{"formula": "pristine Ru(0001)", "case": "C atom (bonded to O and Ru, and to 3 Ru of the surface; one of 3 alike) of intact adsorbed tricarbonyl(2,3-dimethylbutadiene)ruthenium, adsorbate coverage of 0.99 per nm²", "xc": "PBEsol ΔSCF on r2SCAN+rVV10 geometries", "remark": "not checked against measurements; at best metastable, as a reacted form is lower", "C 1s XPS chemical shift vs. C bonded to O and Ru in the free Ru(dmbd)(CO)₃ molecule, corrected by adding the bare surface's work function [eV]": -2.27}
{"formula": "HfSiO4", "sg": "I41/amd", "case": "vacancy of O next to a vacancy of O, charge -3, spin 1/2, about C1 symmetry, nucleus: O with 1 Si at 1.71 Å and 2 Hf at 2.08 to 2.17 Å, 3.76 Å from the atom with the most spin", "xc": "DFT-HSE06", "remark": "the sign means little, as η is near 1", "e²qQ/h for ¹⁷O [MHz]": 2.58, "quadrupolar asymmetry parameter ηQ": 0.98}
{"formula": "SiN(C(CH₃)(NCH₃))(CH₃)* on Ni-terminated δ-Ni₂Si(100) (b < a < c setting)", "xc": "rev-vdW-DF2", "remark": "the surface itself rearranges", "net QTAIM charge on the adsorbate [e]": 0.23, "adsorption-induced work function shift Δφ for a surface area of 1.05 nm² per adsorbate [eV]": -1.47, "upper end of the adsorbate's harmonic vibrational spectrum [cm⁻¹]": 3069}
{"formula": "N on O's site in amorphous In-Ga-Zn oxide (In:Ga:Zn = 10:1:1)", "case": "Fermi level at the conduction band minimum, against ½N2 and ½O2", "xc": "DFT-HSE06", "remark": "a learned potential made the glass; not checked against measurements, and a related check on crystals missed", "standard deviation of the formation energy over sites, charge state +1 [eV]": 0.42, "standard deviation of the formation energy over sites, charge state -1 [eV]": 0.31}
{"formula": "reaction Ir(EtCp)(cod)(g) + 15 NH3(g) → Ir(s) + 15 HCN(g) + 51/2 H2(g)", "case": "cod: 1,5-cyclooctadiene", "xc": "r2SCAN+rVV10//rev-vdW-DF2", "remark": "this method missed its lab check, putting depositions too far uphill", "electronic reaction energy ΔEr [eV]": 36.51, "Gibbs free energy of reaction at 200 °C and 1 bar partial pressure of each gas [eV]": 14.64, "Gibbs free energy of reaction at 300 °C and 1 bar partial pressure of each gas [eV]": 11.31, "Gibbs free energy of reaction at 400 °C and 1 bar partial pressure of each gas [eV]": 7.92}
{"formula": "gas-phase reaction InCl2(NHiPr) → InHCl2 + HN=CMe2", "xc": "PBE0-D3(BJ)", "modulus of the imaginary harmonic frequency of the transition structure [cm⁻¹]": 870, "breaking C-H bond length in the transition state [Å]": 1.610, "breaking In-N bond length in the transition state [Å]": 2.160, "forming In-H bond length in the transition state [Å]": 1.898}
{"formula": "t-ZrO₂ (112) slab in vacuum (P42/nmc, 8 cation layers)", "case": "+3% biaxially strained bare slab, indexed to a 3.6 × 3.6 × 5.2 Å cell", "xc": "one-shot HSE06 on r2SCAN+rVV10 orbitals and geometries", "remark": "not checked against measurements; it may have no barrier to the lower form; only metastable; the k-mesh can miss a band edge", "EA (bulk band edge, mean of both faces) [eV]": 1.23}
{"formula": "MoO₂Cl₂/NH-terminated TiN(111), NH filling the next N layer", "case": "undissociated, 1.08 molecules/nm²", "xc": "r2SCAN+rVV10", "remark": "an idealized termination", "net atoms-in-molecules (Bader) charge on the adsorbate [e]": -0.64, "ΔWF on adsorption [eV]": 2.39, "absolute net spin population of the adsorbate from Hirshfeld analysis [μB]": 0.68}
{"formula": "the gas-phase dissociation CH2NHMe → NHMe + CH2", "case": "parent molecule: methylaminomethyl radical", "xc": "r2SCAN-D4//ωB97X-D3(BJ)", "remark": "not checked against measurements", "bond cleavage energy at 0 K [eV]": 3.98}
{"formula": "cubic GaAs (gallium arsenide)", "sg": "F4̄3m", "case": "90° partial dislocation of Shockley type, Burgers vector 1/6⟨112⟩, line along ⟨110⟩, glide plane (111), core structure: glide set, with the single-period reconstruction, dipole array with cores 20 Å apart", "xc": "DFT-r2SCAN", "remark": "the same calculation in HSE06 missed its lab check; the cell has little or no gap, so it may not be converged", "HOMO position above bulk Ev, both cores considered, bulk bandgap 0.96 eV [eV]": 0.20, "lowest unoccupied state above the bulk valence band maximum, over both dislocation cores, for a bulk band gap of 0.96 eV [eV]": 0.24}
{"formula": "intermediate of the gas-phase oxidative addition Rh(EtCp) + SiH4 → RhH(EtCp)(SiH3)", "case": "spin triplet, original bonds retained alongside the new ones", "xc": "ωB97X-D3(BJ)", "Si-H bond length (bond that breaks during the reaction) [Å]": 1.81, "Si-H MBO (bond broken on reaction)": 0.41, "Rh–Si distance (bond formed in the reaction) [Å]": 2.35, "Mayer bond index of the Rh-Si bond that the reaction creates": 0.78, "Rh–H distance (bond formed in the reaction) [Å]": 1.62, "Mayer bond index of the Rh-H bond that the reaction creates": 0.58}
{"formula": "monoclinic gallium oxide", "case": "N in an interstitial position, total magnetic moment 1 μB for q = +4 and 0 μB for q = +3", "xc": "HISS", "remark": "the same atoms are lower as another defect", "ΔQ (+4/+3) [amu^½ Å]": 2.93, "maximum atomic displacement between charge states +4 and +3 [Å]": 0.21}
{"formula": "bare monoclinic-phase HfO₂ (001) substrate", "case": "surface Hf atom (bonded to 5 O, and to Cl of the adsorbate; 0.8 Å below the adsorbate-free surface's top heavy atom; Hf-O 1.93 to 2.33 Å, Hf-adsorbate Cl 2.77 Å; one of 2 alike) beside reacted BCl3 (split into BCl2 (on Hf and O) and Cl (on Hf)), adsorbate coverage of 0.95 per nm²", "xc": "r2SCAN ΔSCF on r2SCAN+rVV10 geometries", "remark": "its lab check passed, but had no case like this; the surface is metastable, as it has a lower form; other products may be lower; less sure for a transition metal in a compound", "Hf 4f7/2 BE shift from the substrate signal [eV]": 0.28, "initial-state term of ΔEB(Hf 4f7/2) relative to the substrate line [eV]": 0.13, "relaxation contribution to the Hf 4f7/2 chemical shift with respect to the substrate peak [eV]": 0.15}
{"formula": "Si(100)-(2×1) with the dangling bond of every dimer atom saturated by one Cl", "case": "surface Cl atom (bonded to Sn of the adsorbate; 2.9 Å above the adsorbate-free surface's top heavy atom) beside reacted Sn(NMe2)4 (split into C4H12Cl2N2Sn (with Cl2 from the slab, with no bond to the surface) and 2 × C2H6N (on Si)), adsorbate coverage of 0.85 per nm²", "xc": "PBEsol ΔSCF on r2SCAN+rVV10 geometries", "remark": "its lab check passed, but had no case like this; other products may be lower", "EB(Cl 2p3/2) (adsorbate-free surface E_vac = 0, calibrated to one experimental line) [eV]": 203.71}
{"formula": "hexagonal NbRh₃", "sg": "P6₃/mmc", "xc": "PBEsol + Boltzmann transport", "remark": "the same calculation in r2SCAN missed its lab check", "electrical resistivity due to phonon scattering at 673 K, current along a [μΩ·cm]": 25.3, "phonon-limited electrical resistivity along c at 673 K [μΩ·cm]": 22.6, "average electrical resistivity over crystal directions at 673 K, phonon scattering only [μΩ·cm]": 24.3}
{"formula": "polar orthorhombic (Pca21) ZrO2 with In on 6.25% of the cation sites and compensating vacancies on 1.56% of the O sites", "case": "(111) film at 0% biaxial strain, one quasi-random Zr30In2O63 cell, single domain, axis 1 the long one and 3 along the polarization as counted from fluorite", "xc": "DFT-PBEsol", "remark": "not checked against measurements", "clamped-film piezoelectric coefficient d33,f along the film normal [pm/V]": -1.92}
{"formula": "TiC(100) (clean surface)", "case": "reaction BuSH → SBu* + H* (by S-H scission; BuSH = butanethiol), lateral cell area: 1.21 nm²", "xc": "r2SCAN+rVV10", "remark": "this method missed its lab check on barriers", "reaction barrier from the adsorbed state [eV]": 0.32, "transition-state level, with the zero of energy at the separated reactants [eV]": -0.71}
{"formula": "F⁻-assisted reaction SiF₃-OSi(OH)₃ + H2O (aq, Si-O cleavage, SiO₂ cluster model)", "case": "3 extra explicit H2O, [etchant] = 1 M, associative alternative to the lowest pathway found", "xc": "ωB97M-V/C-PCM//B3LYP-D4", "remark": "this method missed its lab check", "largest free energy barrier at 25 °C measured from the reactants or any preceding minimum [kJ mol⁻¹]": 69.0}
{"formula": "amorphous SiO₂ film surface with an areal OH density of 4.1/nm²", "case": "(1-ethyl-1,4-cyclohexadiene)(ethylbenzene)ruthenium adsorbed on a full inhibitor layer of (dimethylamino)trimethylsilane (bound by SiMe3(NMe2) + H* → SiC3H9* + C2H7N; 2.8 per nm²), less one molecule per cell,, lateral cell area: 1.45 nm²", "xc": "transition-state theory on optB88-vdW//r2SCAN+rVV10", "remark": "not checked against measurements; one patch of a glass that a learned potential made; the slab has a lower form; with estimated vibrations", "Arrhenius E_des for intact molecular desorption at 250 °C [eV]": 1.04, "log10 of the molecular desorption rate constant in s⁻¹ at 150 °C": 6.7, "log10 of the molecular desorption rate constant in s⁻¹ at 250 °C": 9.1, "log10 of the molecular desorption rate constant in s⁻¹ at 350 °C": 10.7}
{"formula": "4H-SiC", "sg": "P63mc", "case": "Cl on C's site next to a vacancy of Si, 4H polytype, charge 0, spin 1/2, on the hexagonal site of C and the quasi-cubic site of Si, about C1 symmetry", "xc": "r2SCAN on HSE06 geometries", "spin population summed over all C atoms [electrons]": 0.96, "spin population summed over all Cl atoms [electrons]": 0.01, "spin population summed over all Si atoms [electrons]": 0.03}
{"formula": "CdTe", "sg": "F-43m", "case": "intrinsic stacking fault on (111), with 2×10²⁰ free electrons per cm³", "xc": "HSE06 on r2SCAN geometries", "remark": "not checked against measurements", "fault energy per unit area [mJ/m²]": 10.4}
{"formula": "am-Al₂O₃ with a surface OH concentration of 7.2 per nm²", "case": "surface Al atom (bonded to 5 O, and to O of the adsorbate; 1.9 Å below the adsorbate-free surface's top heavy atom) beside intact adsorbed SiMe3(OMe), adsorbate coverage of 0.90 per nm²", "xc": "PBEsol ΔSCF on r2SCAN+rVV10 geometries", "remark": "its lab check passed, but had no case like this; one small patch, and a learned potential made the glass; the surface is metastable, as it has a lower form", "Al 2p3/2 BE shift from the substrate signal [eV]": 0.70}
{"formula": "α-gallium nitride", "case": "Sc incorporated on the Ga sublattice adjacent to a vacancy on the N sublattice, total magnetic moment 0 μB for q = +3 and 1 μB for q = +2, metastable configuration at q = +2", "xc": "DFT-HSE06", "remark": "the pair isn't bound at some charges; such energies were too low in their lab check", "vertical photoluminescence energy for electron capture at charge +3 [eV]": 1.69, "vertical hole photoionization energy of the defect in charge state +3 [eV]": 1.52}
{"formula": "the reaction RhCl(CO)* → RhCl* + CO* on Rh(111)", "xc": "rev-vdW-DF2", "remark": "an earlier saddle may be higher", "Rh-O bond length in the transition state (breaking bond) [Å]": 2.75, "magnitude of the imaginary frequency at the transition state in the rigid-slab approximation [cm⁻¹]": 72, "net Bader charge of the adsorbate at the transition state [e]": -0.48, "zero-point energy contribution to the forward activation barrier [eV]": -0.03}
{"formula": "polar orthorhombic ZrO₂ (space group Pca2_1) with 9.38% of the cations replaced by Al and 9.38% by V", "case": "zero pressure, one Zr₂₆Al₃V₃O₆₄ SQS", "xc": "HSE06 on r2SCAN+rVV10 geometries", "remark": "not checked against measurements; the polar phase is strongly distorted", "theoretical band-gap energy (counting any defect levels) [eV]": 3.33}
{"formula": "pristine Cu(111)", "case": "P atom (bonded to 3 Cl, and to Cu of the surface) of intact adsorbed PCl3, adsorbate coverage of 1.14 per nm²", "xc": "RPBE ΔSCF on r2SCAN+rVV10 geometries", "remark": "its lab check passed, but had no case like this; at best metastable, as a reacted form is lower", "P 2p3/2 BE (vs. EF, one-point calibration to experiment) [eV]": 132.22}
{"formula": "P42/nmc Hf₀.₅Zr₀.₅O₂ containing 3.12 cation% Mg, compensating O vacancies on 1.56% and further uncompensated O vacancies on 3.12% of the O sites", "case": "zero pressure, one Zr₁₆Hf₁₅MgO₆₁ SQS", "xc": "r2SCAN+rVV10", "remark": "the tetragonal cell is distorted, and is tetragonal only on average", "volume per cation [Å3]": 33.18}
{"formula": "L12 ScIr₃", "sg": "Pm3̄m", "xc": "DFT-PBEsol", "remark": "not checked against measurements", "electron-phonon coupling strength λ": 0.815, "transport EPC constant λtr": 0.809, "ωln (log-averaged phonon frequency) [meV]": 14.5}
{"formula": "first transition state in the aqueous cleavage of the Si-O bond of Si(CH3)(OH)2-OSiH3 (a cluster model of a low-k organosilicate) by F⁻ with NH4⁺", "case": "3 further explicit waters, etchant at 1 mol/L, its parts already together, associative path; at this point: Si-F forms", "xc": "B3LYP-D4/C-PCM", "interatomic distance r(Si-O) for the bond to the departing group [Å]": 1.678, "magnitude of the imaginary frequency ν‡ [cm⁻¹]": 146, "forming Si–F bond distance [Å]": 2.230, "angle θ between the incipient bond and the bond to the leaving group (LG) [deg]": 173}
{"formula": "MgPt5As", "sg": "P4/mmm", "case": "r2SCAN structure", "xc": "r2SCAN + Boltzmann transport with a constant relaxation time", "remark": "this method missed its lab check on Hall coefficients for a constant mean free path", "ordinary RH (B ∥ a, B → 0, 295 K) [×10⁻¹⁰ m³/C]": 4.15, "low-field ordinary Hall coefficient RH at 295 K for B ∥ c [×10⁻¹⁰ m³/C]": 1.77, "directionally averaged low-field Hall coefficient R0 at T = 295 K [×10⁻¹⁰ m³/C]": 3.36}
{"formula": "clean Si0.5Ge0.5(001)-2×1, strained to the lattice of Si (−2.0%)", "case": "reaction SiH3CH3(g) → SiH2CH3* + H* (dissociative adsorption) at the two atoms of one dimer (bare Ge and bare Ge), 2.36 nm² cell", "xc": "r2SCAN+rVV10", "remark": "one random arrangement of the alloy", "Si-Ge bond length of the newly formed bond in the product [Å]": 2.37, "H-Ge bond length of the newly formed bond in the product [Å]": 1.54}
{"formula": "the reaction HCl* → Cl* + H* on Si-terminated tetragonal MoSi2(112) precovered with 8.1 Cl per nm²", "case": "1.24 nm² cell", "xc": "harmonic transition-state theory on RPBE//rev-vdW-DF2", "remark": "the layer has a lower arrangement that the search missed; the surface itself rearranges; counts from the reactant's rearranged layer; the top may be too high, as its layer is in a higher form than the reactant's; may include a further rebuilding of the surface", "log10 of the reactive uptake coefficient at 300 °C, excluding site blocking by the layer": -16.9}